Computed values

Crystal	Theory	Remark	Thermochemical threshold energy at 0 K [eV]
gas-phase dissociative electron attachment e⁻ + MoCp(CO)(NO) → MoCp(CO) + NO⁻	r²SCAN-D4//ωB97X-D3(BJ)	not checked against measurements; a ground state's spin is unsure	3.43
Cl⁻ production by DEA to gas-phase MoFCl$_2$ with MoFCl as the neutral fragment	ωB97M-V//ωB97X-D3(BJ)	not checked against measurements	0.47
gas-phase dissociative ionization e⁻ + Ti(C5Me5)(OMe) → Ti(C5Me5) + OCH3⁺ (rearranged) + 2 e⁻	ωB97M-V//ωB97X-D3(BJ)	not checked against measurements; a ground state's spin is unsure	12.16
the gas-phase ion-pair formation e⁻ + GaFBr2 → GaBr2⁺ + F⁻ + e⁻	CCSD(T)//ωB97X-D3(BJ)	not checked against measurements	9.67
the gas-phase dissociative electron attachment e⁻ + MgEt(OH) → MgEt⁻ + OH	ωB97M-V//ωB97X-D3(BJ)	not checked against measurements	3.87
gas-phase dissociative electron attachment e⁻ + MoCl3(NEtMe) → MoCl3 + NEtMe⁻	B2GP-PLYP-D3(BJ)//ωB97X-D3(BJ)	not checked against measurements	2.56
the gas-phase dissociative ionization e⁻ + GeCl(NH2)3 → GeCl(NH2)2 + NH2⁺ + 2 e⁻	CCSD(T)//ωB97X-D3(BJ)	not checked against measurements	14.90
electron-impact fragmentation of SiFClBrI gas into the cation SiClBrI⁺ and the atomic anion F⁻	CCSD(T)//ωB97X-D3(BJ)	not checked against measurements	10.58